tetragonal Sr2MgO2ClBr (space group I4mm); DFT-r2SCAN; energy of formation -2.8 eV/atom
monoclinic BaSrPdPtH8 (space group Cm); DFT-PBEsol; calculated band gap 1.5 eV